Formula, Space group, Case, Method, Remark, Result, expt.
tetragonal AgNbZr, "P4/nmm, No. 129", -, r²SCAN, -, shear modulus 45 GPa; elastic modulus 120 GPa, -
orthorhombic BiRbTe₃Zn, "Cmcm, No. 63", (132)-oriented surface, r²SCAN+rVV10, -, E_surf 0.36 J/m², -
triclinic N₉ScTi₉, "P1̄, No. 2", -, r²SCAN, -, energy of fluorine adsorption with the regularized-restored SCAN (r²SCAN) functional -1.876 eV, -
orthorhombic BaIn₄Se₇, "Pmn2₁, No. 31", -, r²SCAN+rVV10, -, atomic volume 29.7 Å³ per atom, -
InGa3Te4, P63mc, "neutral Te vacancy, Te-rich", r²SCAN+rVV10, -, E_f 1.60 eV, -
ZnGa2SiAs4, I-42m, "gap: HSE06, wavelength: 589, thickness: 500", r²SCAN, -, computed E_P at the smallest direct gap 5.39 eV, -
tetragonal GaHf₂Sb₃, "P4̄m2, No. 115", species: HF, r²SCAN, -, energy released on HF uptake 2.47 eV per molecule; first-step HF uptake by mass 3.2 %, -
Zr4Co2In5, P2/m, "(10-1) surface, no spin", GGA-PBEsol, -, E_surf 1.21 J/m², -
triclinic Al₇InLa₇LuO₂₄, "P1, No. 1", -, r²SCAN, -, computed band gap 4.83 eV, -
CsBaI3, Cmcm, -, r²SCAN+rVV10, -, mass density 4.27 g/cc; energy above the lowest-energy combination of other phases 48 meV per atom; atomization energy per atom 3.42 eV atom⁻¹, "CsBaI3 (phase not stated): density 4.8 g/cm³ (single crystal, Eu-doped)"
HfVAs, I4/mmm, -, r²SCAN, -, mass density 10.32 g/cc; energy above the lowest-energy combination of other phases 12 meV per atom; atomization energy per atom 5.51 eV atom⁻¹; N(E_F) 0.49 per eV per atom, -
rock-salt CTi, "Fm3̄m, No. 225", (100)-oriented surface, RPBE, "on (100), O next to Ti, H to C and Ti", "DFT-RPBE H₂O dissociation barrier starting from the gas-phase molecule 0.35 eV; ΔE‡(H₂O* dissociation, RPBE) 0.59 eV; DFT-RPBE transition state energy for dissociative chemisorption of H₂O 0.35 eV", -
tetragonal Cs₂Hg₆S₇, "P4₂nm, No. 102", -, HSE, -, computed band gap 1.53 eV, band gap 1.64 eV (direct)
tetragonal Al₄Fe₃, "I4/mmm, No. 139", -, r²SCAN, -, formation enthalpy -0.20 eV atom⁻¹, -
tetragonal Co₄Pd₅, "I4/mmm, No. 139", (301)-oriented surface, RPBE, -, "RPBE ΔE_ads(*H) -0.32 eV; OH adsorption energy using the revised PBE functional of Hammer, Hansen and Nørskov -0.10 eV; ΔE(*H) − ΔE(*OH) (GGA-RPBE) -0.22 eV", -
orthorhombic BaC₂Ca₂F₂O₆, "Cmcm, No. 63", -, r²SCAN, -, formation enthalpy -2.86 eV atom⁻¹, -